GGA-PBEsol run on SnInLaY in No. 216 finished: density of states within about 0.2 eV of the Fermi energy = 0.872 states/eV per atom, Fermi velocity averaged over the Fermi surface = 3.963 10⁵ m/s, direction-averaged Drude plasma frequency = 4.362 eV, orientation-averaged ρλ product = 15.32 10⁻¹⁶ Ω m²
LDA run on TiRhAs in F-43m finished: calculated E_gap = 0.79 eV
LDA run on HfV3S3Se5 in P3m1 (remark: doubtful: it includes the strain energy of another functional's geometry) finished: ΔEf = -0.96 eV per atom
HSE run on InNi5 in No. 65 (remark: doubtful: it relaxed to a cell whose proportions differ from the given one's by over 8%) finished: density of states within about 0.2 eV of the Fermi energy = 0.274 states/eV per atom, degree of spin polarisation around EF = -10.68 %, maximum local spin moment = 0.929 Bohr magnetons
HSE12s run on Nb3Pd in Pm-3n finished: density of states within about 0.2 eV of the Fermi energy = 0.744 states/eV per atom
HSE run on Al4Ru5Mo in No. 123 finished: calculated E_gap = 0.00 eV
PET-OMat-S (machine-learned potential) run on CdAu2SiTe4 in No. 82 finished: volume per atom = 31.8 Å³ per atom
LDA run on In5GaP4Bi2 in No. 156 finished: density of states within about 0.4 eV of the Fermi energy = 0.152 states/eV per atom
vdW-DF-cx run on C15 TiCo2 in Fd-3m finished: density of states within about 0.4 eV of the Fermi energy = 1.424 states/eV per atom
HSE run on Zr2As in P4/nmm finished: density of states within about 0.2 eV of the Fermi energy = 0.477 states/eV per atom
SCAN+rVV10 run on Pb2SnIr3 in No. 155 finished: ΔEf = 0.13 eV per atom
r²SCAN run on Hg4S3Te in No. 38 finished: ΔEf = -0.19 eV per atom
r²SCAN run on In2Ni2Sb in No. 164, cell parameters taken from Au2In2Sb (remark: without LO-TO splitting) finished: highest-frequency Γ mode without LO–TO splitting = 195 cm⁻¹
HSE run on CaCdSi in F-43m, on the lattice of CaMgSi finished: calculated direct band gap = 1.174 eV
r²SCAN run on CsCdSb in P4/nmm finished: lowest zone-center optical phonon frequency (negative if imaginary) = 21.94 cm⁻¹
GGA-PBEsol run on WInN3 in No. 11 finished: polycrystalline shear wave velocity = 2.271 km s⁻¹, ΘD (elastic) = 305.4 K